{"formula": "Hf2PtH2", "sg": "I4/mmm", "xc": "OFR2", "cell volume per atom [Å³/atom]": 12.3}
{"formula": "SnSi4Ge2C", "sg": "Cm", "case": "-4.5% biaxial strain in the (001) plane", "xc": "optPBE-vdW", "cell volume per atom [Å³/atom]": 18.8}